crystal & system & functional & remark & free-surface segregation energy from its most stable form, off the lattice sites beside an empty Si site, in bulk TiSi2 (negative if bound) (solute on the TiSi2 fracture surface) [eV] \\
\hline
C_Si at the coincidence-site interface between C54 TiSi2(001) and TiN(111) terminated by Ti & area per solute 1.38 nm², commensurate at 7:19 surface cells, twist angle of 4.2°, in-plane strains of -3.1% and -3.6% in TiN, lattice axes labelled a < b < c & DFT-r2SCAN & not checked against measurements; an idealized interface, with no sites tried inside the TiN; may not be fully relaxed; the host has moments that may be an artifact; the interface was relaxed in a higher electronic state; the fracture surfaces are metastable; the conductor would break within itself first & -3.03 \\
C_Si at the coincidence-site interface between C54 TiSi2(001) and Ru(0001) & interfacial solute concentration 1 atom per 0.79 nm², surface meshes matched 1:3, azimuthal rotation 29.9°, epitaxial strains in Ru of 2% and 1.4%, Miller indices for a < b < c & DFT-r2SCAN & not checked against measurements; an idealized interface, with no sites tried inside the Ru; may depend strongly on the coverage; the conductor would break within itself first & -2.31 \\